[DFT-PBEsol] tetragonal ordered Mg₀.₅Hg₀.₅S (P-4m2), +2% biaxial strain in the (001) plane, other dimensions held: hole mass (harmonic mean over directions) = 0.324 m_e, energy relative to the unstrained cell = 7.303 meV/atom, mean in-plane stress, positive in tension = 2.349 GPa